DFT results

Task: estimate the hybrid DFT (HSE06) result for the (110) surface of Zr4AuAg [P4/mmm] (9.2 Å film).
Answer: work function 3.82 eV

Q: What does optB88-vdW give for Nb substituting for Al in B2 RuAl [Pm-3m] (1 in 16)?
A: The density of states within about 0.4 eV of the Fermi level is 0.728 states/eV per atom.

Task: estimate the DFT (PBEsol) result for the neutral V_In defect in La3IrIn3Sn2 [P31m, #157] (simulation box of 27 atoms).
Answer: density of states within about 0.4 eV of the Fermi level 0.468 states/eV per atom

Task: estimate the hybrid DFT (HSE06) result for Pb7Se6Te [R-3m, #166].
Answer: calculated widest gap near the Fermi level 0.818 eV and calculated gap between filled and empty levels 0.818 eV

Task: estimate the v2-sregTM result for Ti3CrN4 [R-3m, #166].
Answer: density of states within about 0.2 eV of the Fermi level 0.336 states/eV per atom, spin polarisation near the Fermi level -17.03 % and largest spin moment on one atom 2.278 μB

Task: estimate the DFT (PBEsol) result for Sr2Ca4SeTe5 [C2/m, #12] (remark: doubtful).
Answer: mean electron mass 0.34 m_e

Q: What does DFT (r2SCAN) give for the (10-10) surface of Y3CBi [P63/mmc] (11.7 Å film)?
A: The mean distance to the nearest neighbour is 2.597 Å, the distance between the film's outermost nuclei is 9.648 Å and the shortest distance between two atoms is 2.386 Å.

Task: estimate the HSEsol result for the I_Te defect (site 2 of 2) in BiTe2Br4 [P-1, #2] (substituted fraction x = 1/8) (remark: doubtful).
Answer: calculated widest gap near the Fermi level 0.720 eV

Task: estimate the DFT (PBEsol) result for CaCuSn [P31m, #157].
Answer: density of states within about 0.4 eV of the Fermi level 0.458 states/eV per atom

Q: What does hybrid DFT (HSE06) give for Hf3CP [Cmcm, #63]?
A: The density of states within about 0.4 eV of the Fermi level is 0.295 states/eV per atom.

Task: estimate the optB88-vdW result for the neutral La_In defect in MgLaZn2In [I-4m2, #119] (simulation box of 25 atoms).
Answer: density of states within about 0.4 eV of the Fermi level 0.558 states/eV per atom

Q: What does r²SCAN+SOC give for LaRuGe [P4/nmm, #129] (remark: doubtful: it includes the strain energy of another functional's geometry)?
A: The energy of formation is -0.75 eV/atom.